Calculated properties

I-42d CuBSe2(101) on Pmn21 Cu3AsS4(010) by r2SCAN+rVV10 with HSE06 band edges → valence band lineup (film measured from the substrate) 0.101 eV, conduction band lineup (film measured from the substrate) 1.48 eV
hexagonal MoS2(0001)/cubic CsF(100) by r2SCAN+rVV10 with HSE06 band edges → valence band lineup (film measured from the substrate) 1.10 eV, conduction band lineup (film measured from the substrate) -4.80 eV
tetragonal BaO2(001)/cubic Cu3NbSe4(100) by r2SCAN+rVV10 with HSE06 band edges → valence band lineup (film measured from the substrate) -0.798 eV, conduction band lineup (film measured from the substrate) 0.910 eV
tetragonal PrOI(001)/cubic AlAs(110) by r2SCAN+rVV10 with HSE06 band edges (remark: 4f levels left out) → valence band lineup (film measured from the substrate) -1.12 eV, conduction band lineup (film measured from the substrate) 1.22 eV
orthorhombic SiS2(010)/cubic CsPbCl3(100) by r2SCAN+rVV10 with HSE06 band edges → valence band lineup (film measured from the substrate) -2.11 eV, conduction band lineup (film measured from the substrate) 0.211 eV
orthorhombic Rb2Se3(010)/orthorhombic Bi2TeO6(010) by r2SCAN+rVV10 with HSE06 band edges → valence band lineup (film measured from the substrate) 1.34 eV, conduction band lineup (film measured from the substrate) -0.0853 eV
tetragonal Pr2O2Te(101)/trigonal AgScSe2(0001), coincidence cell 2 by r2SCAN+rVV10 with HSE06 band edges (remark: 4f levels left out) → valence band lineup (film measured from the substrate) 0.117 eV, conduction band lineup (film measured from the substrate) 1.01 eV
tetragonal CdZnTe2(001) [zincblende (100)]/cubic LiBr(100) by r2SCAN+rVV10 with HSE06 band edges → valence band lineup (film measured from the substrate) 2.32 eV, conduction band lineup (film measured from the substrate) -2.28 eV
R-3c InBO3(10-14) on I4/mmm Sr4As2O(001) by r2SCAN+rVV10 with HSE06 band edges → valence band lineup (film measured from the substrate) -2.86 eV, conduction band lineup (film measured from the substrate) 0.151 eV
R3m ZrCl2(0001) on Pm-3m BaSnO3(100) by r2SCAN+rVV10 with HSE06 band edges → valence band lineup (film measured from the substrate) 1.86 eV, conduction band lineup (film measured from the substrate) 0.643 eV
cubic LaN(100)/rock-salt MgO(100) by r2SCAN+rVV10 with HSE06 band edges → valence band lineup (film measured from the substrate) 2.89 eV, conduction band lineup (film measured from the substrate) -3.16 eV
cubic Ge(111)/hexagonal InGaO3(0001), coincidence cell 2 by r2SCAN+rVV10 with HSE06 band edges → valence band lineup (film measured from the substrate) 3.57 eV, conduction band lineup (film measured from the substrate) 0.945 eV
hexagonal MoTe2(0001)/cubic SrF2(111) by r2SCAN+rVV10 with HSE06 band edges → valence band lineup (film measured from the substrate) 4.49 eV, conduction band lineup (film measured from the substrate) -3.37 eV
P-4m2 Si3Ge(110) [diamond structure (100)] on P4/nmm Ba2OTe(001) by r2SCAN+rVV10 with HSE06 band edges → valence band lineup (film measured from the substrate) 1.01 eV, conduction band lineup (film measured from the substrate) -0.579 eV
cubic Cu3NbS4(110)/cubic CdTe(110) by r2SCAN+rVV10 with HSE06 band edges → valence band lineup (film measured from the substrate) -0.358 eV, conduction band lineup (film measured from the substrate) 0.929 eV
P42/nmc ZrO2(001) on Pm-3m BaSnO3(100) by r2SCAN+rVV10 with HSE06 band edges → valence band lineup (film measured from the substrate) -1.03 eV, conduction band lineup (film measured from the substrate) 2.08 eV